Calculated properties

Ca12RhCu11As12(11-24) [P-62m]; r²SCAN (remark: on the RhCu5As6 side of (11−24), next to Ca and Rh); dissociative chemisorption energy of CH4 with fragments on neighbouring sites at the r²SCAN level: -0.61 eV
Zn7HfTaO4N5(010) [Cc]; r²SCAN (remark: on (010), C next to Hf, H to O); dissociative chemisorption energy of CH4 with fragments on neighbouring sites at the r²SCAN level: -0.50 eV